Computed values

crystal & symmetry & functional & result \\
\hline
tetragonal SrGa$_{4}$Al$_{3}$ & P4/mmm & r²SCAN & average QTAIM atomic volume of Sr 19.8 Å3; average QTAIM atomic volume of Ga 24.9 Å3; average QTAIM atomic volume of Al 15.7 Å3 \\
LaPd2Ag3 & P6/mmm & r²SCAN & volume per atom 19.9 A^3/atom \\
rhombohedral Rb$_{3}$CePu$_{3}$S$_{8}$ & R-3m & r2SCAN+rVV10 & 5f orbital population per Pu atom (occupied states) 5.2; band center ε_5f − E$_{F}$ of occupied Pu states -1.13 eV; 3p orbital population per S atom (occupied states) 4.7; band center ε_3p − E$_{F}$ of occupied S states -2.77 eV \\
tetragonal ScCd$_{2}$Sn & P4/mmm & r²SCAN & volume per atom 21.7 A^3/atom \\
rhombohedral ScHf$_{2}$Ru$_{4}$Al & R-3m & r²SCAN & average imaginary part of the interband relative permittivity (800–2500 nm) 32 \\
hexagonal Y$_{2}$Pd$_{3}$Al & P6$_{3}$/mmc & r²SCAN & volume per atom 18.7 A^3/atom \\
Ba3CaP2Cl2 & Cm & r2SCAN+rVV10 & average QTAIM atomic volume of Ba 29.0 Å3; average QTAIM atomic volume of Ca 15.9 Å3; average QTAIM atomic volume of P 41.8 Å3; average QTAIM atomic volume of Cl 36.0 Å3 \\
orthorhombic Nb$_{5}$Co & Cmmm & r²SCAN & Fermi-level density of states 0.89 per eV per atom \\
monoclinic C$_{8}$H$_{7}$IO & Cc & r2SCAN+rVV10 & hole effective mass along the b axis 2.9 mₑ; hole effective mass at 12° from the c axis 3.4 mₑ; valence-band hole effective mass at an angle of 12° to the reciprocal axis a* 13 mₑ \\
monoclinic BaPt$_{2}$Bi$_{2}$ & P2$_{1}$/m & HSE & calculated bandgap energy 0.00 eV \\
Li2BaGeTeSe3 & Cm & r2SCAN+rVV10 & ⟨q$_{Bader}$⟩(Li) 0.89 e; ⟨q$_{Bader}$⟩(Ba) 1.46 e; ⟨q$_{Bader}$⟩(Ge) 0.93 e; ⟨q$_{Bader}$⟩(Te) -0.93 e; ⟨q$_{Bader}$⟩(Se) -1.08 e \\
tetragonal LaIn$_{2}$Ga & P4/mmm & r²SCAN & lightness in the CIE L*a*b* color space 89; CIE a* -1; CIELAB b* 2; CIELAB chroma C* 2 \\
triclinic CaAg$_{3}$Cl$_{6}$ & P-1 & r2SCAN+rVV10 & average electron effective mass 9.80 mₑ \\
monoclinic CaNi(SO$_{4}$)$_{2}$ & C2/m & r2SCAN+U & bandgap pressure coefficient α$_{P}$ 33.6 meV/GPa; calculated V(dE_g/dV) -2.16 eV; calculated dE_g^dir/d ln V -2.23 eV; log-log slope of magnetic moment versus volume -0.01; bulk modulus B 64.3 GPa \\
triclinic Ag$_{2}$PbRuCl$_{8}$ & P-1 & r2SCAN+rVV10 & electron DOS mass m$_{de}$ 4.6 mₑ; 300 K effective density of conduction-band states N$_{C}$ 2.5e+20 per cm³; energy distance to the next-lowest conduction band with the same spin orientation 0.16 eV; effective mass of a hole (m*$_{h}$) 4.4 mₑ; effective hole mass for density of states calculations 5.4 mₑ; 300 K effective density of valence-band states N$_{V}$ 3.1e+20 per cm³ \\
trigonal NaGaPaCl$_{6}$ & P-31c & r2SCAN+rVV10 & magnetization M 0.11 μ_B/atom \\